DFT results

Formula, Space group, Functional, ΔH_f [eV/atom]
Tl2Sb2O(PO4)2, Pbcn, DFT-r2SCAN, -1.81